When the point defect O_i in w-AlN (net charge: +1, unpaired electrons: 1) is calculated with DFT-r2SCAN, the minimum oxygen–nitrogen separation r_min is 1.38 angstrom, the bond-stretching force constant k between O and its nearest N neighbor is 30.7 eV/Å², the minimum oxygen–aluminum separation r_min is 1.83 angstrom, the bond-stretching force constant k between O and its nearest Al neighbor is 9.2 eV/Å², the distance between O and its 2nd closest neighboring Al atom is 1.83 angstrom and the radial O–Al force constant k_r (2nd closest neighbouring Al atom) is 8.4 eV/Å².